First-principles data

formula & system & method & remark & areal density of contacts from the film's Zr to the electrode's Ni [per nm²] & shortest length of contacts from the film's Zr to the electrode's Ni [Å] & mean length of contacts from the film's Zr to the electrode's Ni [Å] \\
\hline
short-circuited metal-ferroelectric-metal stack of orthorhombic Pca2_1 ZrO2(001) with NiO2-terminated LaNiO3(001) on both sides & 8 cation planes thick, cubic perovskite LaNiO3 strained to fit the film, abrupt single-domain model, polarization counted from cubic fluorite, at the interface that the polarization points away from & r²SCAN+rVV10 & not checked against measurements; the electrode is strained by up to 5.7%; an electrode reconstructed & 15.0 & 3.15 & 3.37 \\
polar o-phase (Pca21) Hf0.5Zr0.5O2 (001) layer between two grounded Ni (001) contacts & 8 cation planes thick, ordered alloy, fcc Ni strained to fit the film, abrupt single-domain model, polarization counted from cubic fluorite, at the interface that the polarization points toward & r²SCAN+rVV10 & not checked against measurements & 20.8 & 2.56 & 3.13 \\